Simulation summary

HfZrO4 (Pc), C on O's site next to N on O's site, polar orthorhombic phase, Hf and Zr in alternate (001) planes, charge +3, on the O site with 2 Hf at 2.04 to 2.13 Å and 1 Zr at 2.17 Å and the O site with 2 Hf at 2.13 to 2.25 Å and 2 Zr at 2.13 to 2.26 Å, atom: Hf with 5 O at 2.05 to 2.14 Å, 1 N at 2.22 Å and 1 C at 2.32 Å, 2.2 Å from the defect by PBEsol ΔSCF on r2SCAN geometries (remark: such values missed their lab check, which had only other elements; the frozen core may make Hf's shifts 10 to 20% too large) => core-level Hf 4f binding-energy shift (relative to the perfect crystal) 0.07 eV
HfSiO4 (I41/amd), vacancy of O, charge 0, atom: Hf with 7 O at 2.10 to 2.25 Å, 2.1 Å from the defect by HSE06 ΔSCF on r2SCAN geometries (remark: such values missed their lab check, which had only other elements; the frozen core may make Hf's shifts 10 to 20% too large) => core-level Hf 4f binding-energy shift (relative to the perfect crystal) -0.06 eV
HfO$_2$-covered, gallium-terminated GaAs(001), Hf atom (bonded to 6 O at 1.98 to 2.16 Å; 1.9 Å into the amorphous HfO2 from the interface) in a stack by r2SCAN ΔSCF on HSE06 geometries (remark: atoms' shifts narrowly missed their lab check; one small model of the interface; the frozen core made Hf's shifts 21% too large in test molecules) => core-level Hf 4f binding-energy shift (relative to the mean line inside the amorphous HfO2) -0.36 eV
HfO2/SiO2 on Si(001) (model 2), Hf atom (bonded to 7 O at 1.98 to 2.41 Å; 1.7 Å into the amorphous HfO2 from the SiO2/HfO2 interface nearest the channel's upper face) in a stack by PBEsol ΔSCF on HSE06 geometries (remark: atoms' shifts narrowly missed their lab check; one small model of the interface; a final state kept from drawing electrons into an empty level; the frozen core made Hf's shifts 21% too large in test molecules) => core-level Hf 4f binding-energy shift (relative to the mean line inside the amorphous HfO2) 0.16 eV, initial-state part of the Hf 4f shift (relative to the mean line inside the amorphous HfO2) 0.09 eV, final-state (screening) part of the Hf 4f shift (relative to the mean line inside the amorphous HfO2) 0.07 eV
TiN(001)/m-HfO$_2$(010)/TiN(001) (+3.7 O/nm²), Hf atom (bonded to 5 O at 1.97 to 2.29 Å and 1 F at 2.10 Å; bonded to the added F; 3.0 Å into the monoclinic HfO2(010) from the electrode's outer plane) at interstitial F (2.6 Å into the monoclinic HfO2(010) from the electrode's outer plane) in a stack by PBEsol ΔSCF on r2SCAN geometries (remark: atoms' shifts narrowly missed their lab check; one small model of the interface; includes a wider rearrangement of the stack; the shift's zero is unsure by a few tenths of an eV; the frozen core made Hf's shifts 21% too large in test molecules) => core-level Hf 4f binding-energy shift (relative to the mean line 3 to 5.5 Å from the metal in the monoclinic HfO2(010) without the defect) -0.02 eV, initial-state part of the Hf 4f shift (relative to the mean line 3 to 5.5 Å from the metal in the monoclinic HfO2(010) without the defect) 0.02 eV, final-state (screening) part of the Hf 4f shift (relative to the mean line 3 to 5.5 Å from the metal in the monoclinic HfO2(010) without the defect) -0.04 eV
amorphous HfO$_2$ sandwiched between two Ru(0001) electrodes, Hf atom (bonded to 5 O at 2.09 to 2.15 Å and 2 Ru at 2.86 to 3.27 Å; 2.0 Å from the defect's centre; 2.6 Å into the amorphous HfO2 from the electrode's outer plane) at an O vacancy (2.2 Å into the amorphous HfO2 from the electrode's outer plane) in a stack by LAK ΔSCF on r2SCAN geometries (remark: atoms' shifts narrowly missed their lab check; one small model of the interface; the stack has a lower, rebuilt form; includes a wider rearrangement of the stack; a final state screened by an electron from the metal, up to 1 eV under the poorly screened one; the frozen core made Hf's shifts 21% too large in test molecules) => core-level Hf 4f binding-energy shift (relative to the same atom without the defect) -0.03 eV
monoclinic HfO$_2$ (P2$_1$/c), Mg$_{\mathrm{Hf}}$–F$_{\mathrm{O}}$ pair, charge -1, on the O site with 3 Hf at 2.04 to 2.14 Å, atom: Hf with 6 O at 2.03 to 2.22 Å and 1 F at 2.13 Å, 2.1 Å from the defect by r2SCAN ΔSCF (remark: such values missed their lab check, which had only other elements; the frozen core may make Hf's shifts 10 to 20% too large) => core-level Hf 4f binding-energy shift (relative to the perfect crystal) 0.15 eV, initial-state part of the Hf 4f shift (relative to the perfect crystal) 0.12 eV, final-state (screening) part of the Hf 4f shift (relative to the perfect crystal) 0.03 eV
HfO$_2$-covered, indium-terminated InAs(001), Hf atom (bonded to 5 O at 2.00 to 2.11 Å and 1 H at 2.13 Å; 1.9 Å into the amorphous HfO2 from the interface) in a stack by r2SCAN ΔSCF on HSE06 geometries (remark: atoms' shifts narrowly missed their lab check; one small model of the interface; the frozen core made Hf's shifts 21% too large in test molecules) => core-level Hf 4f binding-energy shift (relative to the mean line inside the amorphous HfO2) -0.44 eV